First-principles data

At the r²SCAN+U level, orthorhombic Na₂CoPO₄F (Pbcn, #60) shows an enthalpy of formation of -2.4 eV per atom.

At the r2SCAN meta-GGA level, monoclinic Cu₆PtPd₅ (C2/m, #12) shows an enthalpy of formation of -0.1 eV per atom.

According to r2SCAN meta-GGA, rhombohedral In₄Pd₂RhCa (R3̄m, #166) has an enthalpy of formation of -0.5 eV per atom.

At the r2SCAN meta-GGA level, monoclinic In₅Pt₂Mg₄ (P2/m, #10) shows an enthalpy of formation of -0.4 eV per atom.

According to r2SCAN meta-GGA, TiNi2Si3 (I4/mmm) has an enthalpy of formation of -0.5 eV per atom.

According to r²SCAN+rVV10, monoclinic BiTb₂K₃Te₆ (C2/m, #12) has an enthalpy of formation of -1.3 eV per atom.

According to r2SCAN meta-GGA, Ba4RhO (Cmcm) has an enthalpy of formation of -1.0 eV per atom.

At the r2SCAN meta-GGA level, MgHfIn2 (P4/mmm) shows an enthalpy of formation of -0.2 eV per atom.